Simulation summary

1. Ti5TaC5 [C2/m], element: H: r²SCAN theoretical bandgap of the H-filled structure 0.00 eV
2. Gd2Ni2Al [Immm], element: H: r2SCAN+rVV10 theoretical bandgap of the H-filled structure 0.00 eV